First-principles data

| compound | symmetry | case | experiment | functional | remark | result |
|---|---|---|---|---|---|---|
| BaSr₂Fe₃O₉ | P-3m1, no. 164 | - | - | r2SCAN meta-GGA | - | magnetization M 0.79 μB/atom |
| LaCu₂P₂ | P-3m1, no. 164 | (10-11)-oriented surface, 12.1-Å-thick slab | - | rMS-RPBEl | - | work function φ 3.79 eV |
| Ti₅TaAl₂C₄ | P-3m1, no. 164 | Va_Ta× defect, 48-site supercell, all Δμ = 0 relative to the elemental phases | - | DFT-LDA | doubtful: it includes the strain energy of another functional's geometry | formation enthalpy 6.70 eV |
| h-BN | P6₃/mmc, no. 194 | ultrathin sheet, 2 monolayers | BN (cubic, F-43m): electron affinity -0.3 eV | r2SCAN meta-GGA | - | CBM depth below vacuum 1.01 eV |
| GeS2 | P21/c | - | - | HSEsol | - | harmonic average of the effective mass of holes over crystal directions 0.743 m_0 |
| YPb₃ | Pm-3m, no. 221 | - | - | optB88-vdW | - | Poisson's ratio from the Hill-averaged bulk and shear moduli 0.416 |
| CrIr₂Rh | Ama2, no. 40 | (100)-oriented surface, 8.5-Å-thick slab | - | DFT (PBEsol) | doubtful | density of states within about 0.2 eV of the Fermi energy 1.059 states/eV per atom; near-E_F spin polarization 4.38 %; highest spin moment of any atom 1.977 μB |
| Ga3Al4As7 | Cm | neutral Al vacancy (site 1 of 4), 28-atom cell, from the pure elements | - | PBEsol+D3(BJ) | doubtful: it includes the strain energy of another functional's geometry | formation enthalpy 4.00 eV |
| In₂Ga₂N₃As | R3m, no. 160 | (11-20)-oriented surface, 8.9-Å-thick slab | - | r2SCAN meta-GGA | - | E_surf 0.79 J/m^2 |
| SrCaGa4O8 | Imm2 | neutral Ca interstitial, 28-atom cell, from the pure elements | - | OFR2 | doubtful: it includes the strain energy of another functional's geometry | formation enthalpy -0.94 eV |
| AgPd₃Au₂Sn₈ | Pm, no. 6 | - | - | DFT (PBEsol) | - | E_f -0.32 eV per atom |
| HgZn2S3 | R3 | neutral Hg vacancy (site 1 of 2), 24-atom cell, from the pure elements | - | MS1 | doubtful: it includes the strain energy of another functional's geometry | formation enthalpy 2.62 eV |
| WFe2Al | P4/mmm | (110) surface, 12.1 Å film | - | r2SCAN meta-GGA | - | density of states within about 0.2 eV of the Fermi energy 0.916 states/eV per atom |
| Ca₂GdYLi₄Pb₄ | C2/m, no. 12 | - | - | DFT (PBEsol) | - | mixing enthalpy with respect to P-3m1 CaYLi₂Pb₂ and P-3m1 CaGdLi₂Pb₂ 0.115 meV per atom; Poisson's ratio from the Hill-averaged bulk and shear moduli 0.187; polycrystalline P-wave velocity 3.436 km s⁻¹; polycrystalline transverse sound velocity 2.132 km s⁻¹; Debye temperature from elastic wave velocities 241.1 K |
| Ti₂CoGa₃ | P6₃/mmc, no. 194 | (10-10)-oriented surface, 4.3-Å-thick slab | - | HISS | - | magnetization M 0.79 μB/atom |
| Sn₂TiTe₅Se | Cm, no. 8 | - | - | rev-vdW-DF2 | - | density of states within about 0.4 eV of the Fermi energy 0.697 states/eV per atom; mixing enthalpy with respect to P-31m Sn₂TiSe₆ and P-31m Sn₂TiTe₆ -4.034 meV per atom |
| V4AlSe8 | F-43m | - | - | PET-OMat-S (machine-learned potential) | - | polycrystalline P-wave velocity 4.260 km s⁻¹; polycrystalline transverse sound velocity 2.483 km s⁻¹; Debye temperature from elastic wave velocities 299.4 K |
| Sc₃Ir₂NiSn₃ | P-62m, no. 189 | - | - | r²SCAN+rVV10 | - | E_f -0.87 eV per atom |
| Cs4Pd2TeSe3 | Pm | - | - | DFT (PBEsol) | - | harmonic average of the effective mass of holes over crystal directions 0.824 m_0; Voigt–Reuss–Hill shear modulus 10.54 GPa; Hill-averaged Young's modulus 27.84 GPa; frequency of the highest optical mode at Γ in the computed cell 225.2 cm^-1; Poisson's ratio from the Hill-averaged bulk and shear moduli 0.321; polycrystalline P-wave velocity 2.663 km s⁻¹ |
| LaRhSb₂ | C2/m, no. 12 | Ni_Rh defect, 1 out of 8 | - | r2SCAN meta-GGA | - | density of states within about 0.4 eV of the Fermi energy 0.607 states/eV per atom |
| La₆Ir₂CoAu | R3, no. 146 | Ag_Ir defect (next to 1 Au and 6 La), 1 out of 6 | - | r2SCAN meta-GGA | - | density of states within about 0.4 eV of the Fermi energy 0.859 states/eV per atom |
| VBr₂I | Cmcm, no. 63 | - | - | DFT-LDA | - | density of states within about 0.4 eV of the Fermi energy 0.675 states/eV per atom; near-E_F spin polarization 84.86 %; highest spin moment of any atom 2.066 μB |
| PbFe₂SnO₆ | Pmn2₁, no. 31 | (010)-oriented surface, 11.0-Å-thick slab | - | HSE06 hybrid DFT | not the ground state; doubtful | IP 5.47 eV |
| MgNb₂Ir₂ | P4/mbm, no. 127 | - | - | HSE06 hybrid DFT | - | density of states within about 0.4 eV of the Fermi energy 0.457 states/eV per atom |
| MgAuCu₂ | P4/mmm, no. 123 | Va_Mg× defect, 32-atom supercell | - | DFT (PBEsol) | - | density of states within about 0.4 eV of the Fermi energy 0.314 states/eV per atom |
| CaY₂Cu₆ | P6/mmm, no. 191 | (10-10)-oriented surface, 18.8-Å-thick slab | - | HISS | - | work function φ 3.53 eV |
| ScNb₂Si₂ | P4/mbm, no. 127 | - | - | SevenNet-l3i5 (machine-learned potential) | - | second-order elastic constant C44 99.13 GPa; Poisson's ratio from the Hill-averaged bulk and shear moduli 0.251; polycrystalline P-wave velocity 6.489 km s⁻¹; polycrystalline transverse sound velocity 3.743 km s⁻¹; Debye temperature from elastic wave velocities 481.8 K |
| Ta3B2 | P4/mbm | - | - | HSE06 hybrid DFT | doubtful: it includes the strain energy of another functional's geometry | E_f -0.80 eV per atom |
| HfSi₃O₈ | Immm, no. 71 | - | - | DFT (PBEsol) | - | mean atomic volume 9.0 Å³ per atom |
| Sc₈C₃NS₃ | R-3m, no. 166 | - | - | r2SCAN meta-GGA | - | a 6.803 Å; length of lattice vector c 17.54 Å |
| La₂CuSn₆ | Amm2, no. 38 | - | - | SevenNet-l3i5 (machine-learned potential) | - | E_f -0.48 eV per atom |
| SrZrO₃ | Pnma, no. 62 | - | - | HSE06 hybrid DFT | - | calculated largest gap near E_F 5.331 eV; calculated energy gap between occupied and unoccupied states 5.331 eV |